Simulation summary

[DFT (PBEsol)] CoCu₂Al₂ (space group I4mm), Mn substitutional on Co (MnCo), sublattice concentration 1/5: substitution energy = 0.56 eV
[PET-OMat-S+D3(BJ) (machine-learned potential)] CaMg₂PAs (space group P3m1), neutral native As interstitial (Asᵢ), 30-atom supercell, referenced to the pure elements: formation energy = 2.87 eV
[hybrid DFT (HSE06)] CdIn2GeO6 (space group R3), neutral Ne interstitial, 40-atom cell, from the pure elements (remark: doubtful: it includes the strain energy of another functional's geometry): formation energy = 2.46 eV
[hybrid DFT (HSE06)] CaMg₅Sn₆, (010)-oriented slab, t_film ≈ 14 Å, surface ∥ parent {110}_tet, Zn replacing the outermost Mg: work function = 4.12 eV
[LDA+U] DyAgTe₂(001) slab (space group P4̄2₁m), 4.7 Å thick film: ionization potential = 5.98 eV
[DFT (PBEsol)] Cu₂ZnSiS₂Se₂ (space group C2), I substitutional on S (IS), sublattice concentration 1/8 (remark: doubtful): net spin moment of the cell = 0.333 μB, largest spin moment on one atom = 0.068 μB
[hybrid DFT (HSE06)] Ba₃SrTa₂O₉ (space group P3̄m1), Y substitutional on Ta (YTa), sublattice concentration 1/4: substitution energy = 5.02 eV
[HISS+SOC] Li2Ba2ZrS5 (space group C2/m), (010) surface, 6.0 Å film: electron affinity = 3.59 eV
[r2SCAN+D3(BJ)] K₂RuBr₆(001) slab (space group C2/m), 11.8 Å thick film: magnetic moment = 0.22 μB/atom
[hybrid DFT (HSE06)] CoTi₂Si₂ (space group P4/mbm) (remark: doubtful: it includes the strain energy of another functional's geometry): formation energy = -0.69 eV/atom
[r2SCAN+rVV10] Mg₃HgZn₂Te₆ (space group P3m1), Tl substitutional on Hg (TlHg), sublattice concentration 1/4 (remark: doubtful: it includes the strain energy of another functional's geometry): substitution energy = 0.65 eV
[hybrid DFT (HSE06)] Sc₂V₂O₇(010) slab (space group C2/m), 8.9 Å thick film: mean distance to the nearest neighbour = 1.827 Å, distance between the film's outermost nuclei = 7.685 Å, shortest distance between two atoms = 1.730 Å